Simulation summary

| compound | space group | functional | calculated gap between filled and empty levels [eV] |
|---|---|---|---|
| In2Ga2As3Sb | Fmm2 | DFT (LDA) | 0.125 |